Simulation summary

We ran HSE06 on r2SCAN geometries on a Ga atom (with a share of the trapped electrons; neighbours O at 1.92, 1.95 and 1.97 Å; H at 1.95 Å; nearest metal Ga at 2.48 Å; 1.46 Å from the defect) at an O vacancy holding one H (charge -1; as H on metal; the missing O was bonded to 3 Ga; nearest metals Ga at 1.5 Å, Ga at 1.8 Å, Ga at 2.2 Å, Ga at 3.3 Å and Ga at 3.4 Å) in amorphous Ga₂O₃ (remark: such values missed their lab check; a learned potential made the glass; metals trap two of the electrons) and found that its quadrupole coupling C_Q of ⁷¹Ga is -24.4 MHz and its field-gradient asymmetry η is 0.44.